Simulation summary

PBEsol predicts that Si: silicon with 1 As and 1 C added, and 3 Si removed, structure f0dc77 has an energy from the start of -0.39 eV.
PBEsol gives HfO2: monoclinic HfO2 with 3 O added, in charge state −2, structure e757fa an energy from the start of -0.09 eV.